First-principles data

Q: What does r2SCAN+rVV10 give for rhombohedral Ge4As2Te7 (0001) on top of cubic Rb2TeCl6 (111)?
A: The ideal work of separation (W_sep) is 0.227 J m-2, the shortest nearest-neighbor distance across the interface is 3.71 angstrom and the interfacial dipole energy is 0.186 eV.

Task: estimate the r2SCAN+rVV10 result for tetragonal NbIr (101) on top of TiO2 (100) [P42/mnm] (remark: this method failed a lab check: work of separation).
Answer: ideal work of separation (W_sep) 2.55 J m-2

Task: estimate the r2SCAN+rVV10 result for cubic NiSi2 (110) on top of cubic ScAs (100).
Answer: ideal work of separation (W_sep) 1.10 J m-2, shortest nearest-neighbor distance across the interface 2.50 angstrom and work function of NiSi2 minus that of ScAs 0.336 eV

Q: What does r2SCAN+rVV10 give for InSe (0001) [P-6m2] on top of cubic CdS (111)A?
A: The ideal work of separation (W_sep) is 0.374 J m-2, the shortest nearest-neighbor distance across the interface is 3.03 angstrom and the interfacial dipole energy is -0.378 eV.

Task: estimate the r2SCAN+rVV10 result for I4/mcm CsN3(112) on F-43m InP(100).
Answer: ideal work of separation (W_sep) 0.524 J m-2, shortest nearest-neighbor distance across the interface 2.41 angstrom and interfacial dipole energy -1.66 eV

Q: What does r2SCAN+rVV10 give for tetragonal Bi2O2Te (103) on top of tetragonal BaTiO3 (210)?
A: The ideal work of separation (W_sep) is 1.29 J m-2, the shortest nearest-neighbor distance across the interface is 1.94 angstrom and the interfacial dipole energy is 0.552 eV.

Q: What does r2SCAN+rVV10 give for cubic LaZn (100) on top of orthorhombic NdScO3 (101) (remark: this method failed a lab check: work of separation)?
A: The ideal work of separation (W_sep) is 1.90 J m-2.

Task: estimate the r2SCAN+rVV10 result for I41/a SrMoO4(101) on P63/mmc InSe(0001).
Answer: ideal work of separation (W_sep) 0.295 J m-2, shortest nearest-neighbor distance across the interface 3.08 angstrom and interfacial dipole energy -0.278 eV

Q: What does r2SCAN+rVV10 give for hexagonal La (0001) on top of cubic NbN (100)?
A: The ideal work of separation (W_sep) is 2.12 J m-2, the shortest nearest-neighbor distance across the interface is 2.51 angstrom and the work function of La minus that of NbN is 0.314 eV.

Task: estimate the r2SCAN+rVV10 result for orthorhombic AlInN2 (100) [wurtzite (11-20)] on top of cubic CsBr (110).
Answer: ideal work of separation (W_sep) 0.443 J m-2, shortest nearest-neighbor distance across the interface 2.89 angstrom and interfacial dipole energy 0.995 eV

Task: estimate the r2SCAN+rVV10 result for tetragonal VNi3 (112) on top of cubic Cu (111).
Answer: ideal work of separation (W_sep) 4.42 J m-2, shortest nearest-neighbor distance across the interface 2.49 angstrom and work function of VNi3 minus that of Cu 0.0871 eV

Q: What does r2SCAN+rVV10 give for tetragonal TaRu (101) on top of orthorhombic PtO2 (100) (remark: this method failed a lab check: work of separation)?
A: The ideal work of separation (W_sep) is 5.18 J m-2.

Q: What does r2SCAN+rVV10 give for Fm-3m Au(100) on Fm-3m CaTe(100) (remark: this method failed a lab check: work of separation)?
A: The ideal work of separation (W_sep) is 1.06 J m-2.

Q: What does r2SCAN+rVV10 give for cubic HfN (100) on top of tetragonal MgF2 (100) (remark: this method failed a lab check: work of separation)?
A: The ideal work of separation (W_sep) is 0.866 J m-2.

Task: estimate the r2SCAN+rVV10 result for tetragonal Sn (110) on top of monoclinic Cu6Sn5 (001).
Answer: ideal work of separation (W_sep) 1.48 J m-2, shortest nearest-neighbor distance across the interface 2.57 angstrom and work function of Sn minus that of Cu6Sn5 0.0783 eV

Q: What does r2SCAN+rVV10 give for cubic Ta (110) on top of tetragonal Sr2TiO4 (001) (remark: this method failed a lab check: work of separation)?
A: The ideal work of separation (W_sep) is 1.77 J m-2.

Q: What does r2SCAN+rVV10 give for cubic PbSe (100) on top of cubic NiO (100)?
A: The ideal work of separation (W_sep) is 0.939 J m-2, the shortest nearest-neighbor distance across the interface is 2.76 angstrom and the interfacial dipole energy is -0.550 eV.

Task: estimate the r2SCAN+rVV10 result for cubic Au (100) on top of tetragonal Ca4P2O (001) (remark: this method failed a lab check: work of separation).
Answer: ideal work of separation (W_sep) 1.46 J m-2

Q: What does r2SCAN+rVV10 give for cubic Na (111) on top of orthorhombic Ga (001)?
A: The ideal work of separation (W_sep) is 1.11 J m-2, the shortest nearest-neighbor distance across the interface is 2.77 angstrom and the work function of Na minus that of Ga is -1.55 eV.

Q: What does r2SCAN+rVV10 give for cubic BaTe (100) on top of tetragonal Cu2ZnSnS4 (100)?
A: The ideal work of separation (W_sep) is 0.458 J m-2, the shortest nearest-neighbor distance across the interface is 2.51 angstrom and the interfacial dipole energy is -1.38 eV.

Q: What does r2SCAN+rVV10 give for orthorhombic GeS (001) on top of monoclinic TaON (100)?
A: The ideal work of separation (W_sep) is 0.379 J m-2, the shortest nearest-neighbor distance across the interface is 1.92 angstrom and the interfacial dipole energy is -0.0161 eV.

Q: What does r2SCAN+rVV10 give for rhombohedral KLaS2 (10-11) on top of rhombohedral YOF (0001), coincidence cell 3?
A: The ideal work of separation (W_sep) is 0.308 J m-2, the shortest nearest-neighbor distance across the interface is 2.56 angstrom and the interfacial dipole energy is -0.454 eV.

Task: estimate the r2SCAN+rVV10 result for cubic Nb3Au (110) on top of orthorhombic Bi2Al4O9 (001) (remark: this method failed a lab check: work of separation).
Answer: ideal work of separation (W_sep) 2.83 J m-2

Task: estimate the r2SCAN+rVV10 result for orthorhombic Ag2GeO3 (010) on top of TiO2 (101) [P42/mnm].
Answer: ideal work of separation (W_sep) 1.62 J m-2, shortest nearest-neighbor distance across the interface 1.76 angstrom and interfacial dipole energy -1.06 eV